Computed values

PBEsol ΔSCF on r2SCAN+rVV10 geometries gives a Cl atom (bonded to Ti of the surface) of reacted SiMe3Cl (split into C3H9Si (on O) and Cl (on Ti)) on bare TiO<sub>2</sub> anatase (101) surface (coverage 0.86 × 10¹⁴ cm⁻²) (remark: not checked against measurements; other products may be lower) a shift in chlorine 2p3/2 binding energy from that of chlorine bonded to silicon in trimethylchlorosilane (TMCS) vapor of -2.10 eV.
RPBE predicts that Σ3 [1-10] tilt ATGB in fcc Ir with (552) and (112) terminating planes (remark: not checked against measurements) has a work of separation into two free surfaces of 4.25 J/m².
PBE0-D3(BJ) on r2SCAN+rVV10 geometries gives the reaction Hf-O + H2 → Hf-H + H-O of one molecule with one Hf-O bond in amorphous HfO2 (at one 1.91 Å bond picked for a low product, with the attacked Hf bonded to 6 O, and the leaving O to 2 Hf at an angle of 140° to the bond) (remark: barely checked against measurements; a learned potential made the glass; other bonds change too; probably about 0.2 eV too low, to judge by coupled cluster on molecules; the search is unsure in glasses with a metal; the attacked bond doesn't fully break) a TS energy (relative to the isolated molecule and bare glass) of 1.65 eV.
HSE06 (partly with r2SCAN force constants) + T-matrix and Boltzmann transport gives beryllium at the silicon position (Be<sub>Si</sub>) in 3C-CSi [F-43m, #216] (q = -1, 1 unpaired spin, defect density 1e20 cm⁻³, without phonon-carrier scattering) (remark: the same calculation in r2SCAN missed its lab check on dopants that give free carriers; the defect's scattering is probably a little low; leaves out scattering by the defect's spin or reorientation; from a small supercell, whose images affect the defect strongly) a mean phonon scattering rate at 2 THz due solely to defect-induced IFC changes of 0.21 ns⁻¹, a mean phonon scattering rate at 3 THz due solely to defect-induced IFC changes of 1.2 ns⁻¹, a mean phonon scattering rate at 4 THz due solely to defect-induced IFC changes of 4.7 ns⁻¹, a mean phonon scattering rate at 6 THz due solely to defect-induced IFC changes of 88 ns⁻¹, a mean phonon scattering rate at 8 THz due solely to defect-induced IFC changes of 88 ns⁻¹ and a mean phonon scattering rate at 12 THz due solely to defect-induced IFC changes of 79 ns⁻¹.
BEEF-vdW on rev-vdW-DF2 geometries gives an ordered monolayer of the thiol C11H24OS (R-SH → RS* + H*, R = 11-hydroxyundecyl, H* on a surface anion) on pristine α-Al<sub>2</sub>O<sub>3</sub>(0001) (remark: this kind of calculation missed its lab check) a most stable coverage by energy per molecule (among 2.56, 3.41 and 5.11) of 3.41 molecules/nm².
ωB97M(2)//PBE0-D3(BJ) gives the gas-phase reaction Cr(hfac)3 + H2O → Cr(OH)(hfac)2 + Hhfac (hfac: hexafluoroacetylacetonato) (remark: not checked against measurements) an enthalpy change of the reaction at 298 K of 148.0 kJ/mol.
B2GP-PLYP-D3(BJ)//ωB97X-D3(BJ) gives the gas-phase ion-pair formation e⁻ + c-C4H7F → C4H7⁺ (SMILES [CH]1CCC1) + F⁻ + e⁻ (parent molecule: fluorocyclobutane) (remark: not checked against measurements) a reaction threshold energy from thermochemistry at 0 K of 8.42 eV.
DFT-PBEsol gives S migration by the vacancy mechanism in bixbyite In2O3 [Ia-3] (path: the lowest for long-range travel, on O's site, paired with a vacancy of O, charge +2) (remark: a rival form or path lies close; not checked against measurements) a lowest principal value of the migration dipole tensor, P<sub>saddle</sub> − ⟨P<sub>ground</sub>⟩ with the ground state averaged over its orientations (positive when it dilates the lattice) of 2.6 eV, a middle principal value of the elastic dipole difference between the transition state and the orientational average of the ground state, positive for expansion of 6.8 eV and a maximum eigenvalue of the elastic dipole difference P<sub>saddle</sub> − ⟨P<sub>gs</sub>⟩, with ⟨ ⟩ the average over orientations (positive = expansive) of 15.4 eV.
DFT-r2SCAN predicts that substitutional Ti on the Nb site at the maximum of the generalized stacking fault energy (GSFE) curve for 1/2[1-11] slip on the (110) plane in Nb [Im-3m, #229] has a Bader charge on Ti at the site closest to the fault plane of 0.86 e, a d<sub>min</sub>(Ti–X) at the site nearest the fault plane, X = any neighboring atom of 2.824 angstrom, a net atomic charge of Ti from Bader analysis, far from the fault of 0.93 e, a distance between Ti and its closest neighboring atom, far from the fault of 2.873 angstrom and a relaxation volume at a bulk-like site far from the fault plane of -1.0 Å3.
r2SCAN molecular dynamics predicts that the recoil ejection of Cl from the surface of H-terminated Si(100)-(2×1) (one H per dimer atom) after addition of 3.4 HCl per nm² (Cl recoil perpendicular to and away from the surface, outermost site, 1 Cl–Si surface bond, cell area 1.18 nm², 0 K) (remark: this method missed its lab check on differences between elements' cohesive energies; from the kinematics of one elastic head-on hit from behind, so not a sputtering threshold) has an E<sub>min</sub> for He ions to deliver the threshold recoil of 12.7 eV, an E<sub>min</sub> for Ne ions to deliver the threshold recoil of 5.02 eV, an E<sub>min</sub> for Ar ions to deliver the threshold recoil of 4.66 eV, an E<sub>min</sub> for Kr ions to deliver the threshold recoil of 5.56 eV, an E<sub>min</sub> for Xe ions to deliver the threshold recoil of 6.94 eV and a lowest primary electron energy able to impart the threshold recoil of 70.2 keV.
PBEsol ΔSCF on r2SCAN+rVV10 geometries predicts that a C atom (bonded to H and 2 C; the highest in binding energy of 3 such; one of 2 alike) of gaseous phenol (single molecule in vacuum) has a C 1s BE (vs. E<sub>vac</sub>, one-point calibration to experiment) of 290.40 eV and an E<sub>B</sub>(C 1s) − E<sub>B</sub>(C 1s of C bonded to 4 H in gas-phase CH<sub>4</sub>) of -0.44 eV.
RPBE//r2SCAN+rVV10 predicts that the etch step (*O)2SiF2 + CHF3(g) → (*O)SiF3 + *OCHF2 (CHF3 breaking the Si-O back bond) on hydroxylated α-quartz SiO<sub>2</sub>(0001) (9.7 geminal silanols/nm²) (cell area 1.44 nm²) (remark: r2SCAN+rVV10 missed its lab check on barriers) has an energy barrier from the adsorbed reactants to the transition state of 3.76 eV, a relative TS energy (separated reactants = 0) of 3.78 eV and a reverse barrier of 0.94 eV.
CCSD(T)//ωB97X-D3(BJ) predicts that the appearance of O⁺ from gaseous TaOF<sub>3</sub> under electron impact (co-products: TaF<sub>3</sub> + 2 e⁻) (remark: not checked against measurements) has a reaction threshold energy from thermochemistry at 0 K of 21.44 eV.
HSE06 on r2SCAN geometries predicts that an O atom (bonded to 2 In, 1 Ga and 1 Zn; 2.91 Å from the defect) at an O vacancy (charge +2; the missing O was bonded to 3 In and 1 Ga; nearest metals In at 2.4 Å, In at 2.6 Å, Ga at 2.7 Å, In at 3.0 Å and Zn at 3.6 Å) in amorphous InGaZnO4 of low density (4.75 g/cm³) (remark: such values missed their lab check; a learned potential made the glass; the structure isn't a minimum in HSE06; includes a lasting rearrangement of the glass) has a C_Q(¹⁷O) of 1.28 MHz.
LAK on r2SCAN geometries gives an In atom (bonded to 6 O; 3.40 Å from the defect) at interstitial H (charge -1; as a hydroxyl; nearest metals In at 2.5 Å, In at 2.6 Å, In at 2.6 Å, In at 2.7 Å and In at 3.0 Å) in a-In-Zn-O (cation ratio In:Zn = 5:1) (remark: such values missed their lab check, which had only other elements; a learned potential made the glass; it may ionize in a larger cell; metals trap two of the electrons, and in HSE06 such forms are almost never as stable as charge +1; includes a lasting rearrangement of the glass) a ¹¹⁵In nuclear quadrupole coupling constant (C_Q) of 219 MHz.
B2GP-PLYP-D3(BJ)//ωB97X-D3(BJ) gives the gas-phase dissociative ionization e⁻ + ZnMe(OSiMe3) → ZnMe⁺ + OSiMe3 + 2 e⁻ (remark: not checked against measurements) a reaction threshold energy from thermochemistry at 0 K of 11.93 eV.